Task: estimate the DFT (PBE) result for osbornite (NTi) (+5.4% [110]/[001] shear strain).
Answer: DOS near EF (about ±0.2 eV) 0.427 states/eV per atom, mean carrier speed at the Fermi energy 6.893 10⁵ m/s, total energy per atom referenced to zero strain 13.65 meV/atom and σ_shear 8.585 GPa

Q: What does DFT-LDA give for Br3CsSr in No. 1 (remark: doubtful)?
A: The harmonic mean of the directional hole effective masses is 1.701 mₑ.

Task: estimate the SevenNet-0+D3(BJ) (machine-learned potential) result for AlB3N4 in No. 44.
Answer: volume 9.8 Å3/atom

Task: estimate the PBE+D3(BJ) result for Al2SeS in R3m (on the lattice of Ga2SeS).
Answer: calculated VBM–CBM gap 1.08 eV

Task: estimate the SCAN result for KGaHg2 in F-43m (on the lattice of KIn2Ga).
Answer: DOS near EF (about ±0.2 eV) 0.441 states/eV per atom and mean carrier speed at the Fermi energy 8.442 10⁵ m/s

Task: estimate the SevenNet-0 (machine-learned potential) result for Co3Pd4Sn4 in No. 156 (remark: without LO-TO splitting).
Answer: top zone-centre optical mode 210 cm-1

Q: What does DFT (PBEsol) give for SeTe11 in No. 5 (ε_biax = +1% in the (001) plane)?
A: The unit-cell edge length a is 14.92 Å, the b-axis length is 8.545 Å, the length of lattice vector c is 5.963 Å, the D_calc is 6.478 g cm⁻³, the average distance from each atom to its closest neighbor is 2.842 Å and the shortest Te nearest-neighbour distance is 2.695 Å.

Q: What does DFT (PBE) give for Li8HfO6 in R-3 (+3% uniaxial strain along [0001])?
A: The strain averaged over the two transverse directions is -0.652 %.

Task: estimate the DFT (PBE) result for Cs2S6TaV in No. 225.
Answer: D_calc 4.982 g cm⁻³, average distance from each atom to its closest neighbor 2.615 Å, unit-cell edge length a 9.726 Å and V-site bond length averaged over the 6 nearest neighbours 2.402 Å

Q: What does mBJ give for YLaTaNbO8 in P2 (remark: doubtful)?
A: The CBM effective mass is 2.93 mₑ.

Task: estimate the PET-OMat-S (machine-learned potential) result for ordered NiGe0.25Si0.75 in No. 6.
Answer: volume 12.5 Å3/atom

Task: estimate the DFT (PBE) result for ScBiAl2O6 in R32.
Answer: formation energy from the elements -2.55 eV/atom

Task: estimate the r2SCAN meta-GGA result for F10MgV2Zn in No. 5.
Answer: net magnetic moment μ 0.29 μB/atom

Task: estimate the SevenNet-0 (machine-learned potential) result for Nb2O9Rb3Ta in No. 8.
Answer: formation energy from the elements -2.47 eV/atom

Q: What does optB88-vdW give for Hf3MoN6Ti2 in No. 12?
A: The DOS near EF (about ±0.4 eV) is 0.441 states/eV per atom.

Task: estimate the DFT (PBE) result for zircon-type BiO4V (ε_biax = -2.4% in the (001) plane).
Answer: out-of-plane strain normal to (001) 1.686 %

Task: estimate the PET-OMat-S (machine-learned potential) result for RuNi2Ga in Fm-3m (at 8 GPa).
Answer: volume 12.0 Å3/atom

Task: estimate the rSCAN result for Sr2ZrNbO6 in P4/mmm.
Answer: DOS near EF (about ±0.2 eV) 0.226 states/eV per atom

Q: What does optB88-vdW give for BaTiSi3O9 in P-6c2 (+1% biaxial strain in the (10-10) plane)?
A: The calculated VBM–CBM gap is 3.14 eV.

Q: What does DFT (PBE) give for As2CrMn in No. 26 (remark: doubtful: it relaxed to a cell whose proportions differ from the given one's by over 8%)?
A: The formation energy from the elements is -0.28 eV/atom.

Q: What does WC give for CuTi3 in No. 223?
A: The compression modulus is 133 GPa.

Q: What does optB88-vdW give for BaCaO6Ti2 in No. 225 (remark: doubtful)?
A: The harmonic mean of the directional hole effective masses is 1.145 mₑ.

Q: What does DFT (PBEsol) give for B2 RuSi (-4.5% [001] uniaxial strain)?
A: The volume is 12.1 Å3/atom.

Task: estimate the DFT-LDA result for a sheet of AlGaP2S6.
Answer: ionization potential (IP) 5.25 eV